DFT results

AuAlAsCl in R3m was studied in PBE (remark: without LO-TO splitting), where its highest-frequency Γ mode without LO–TO splitting equals 373 cm⁻¹.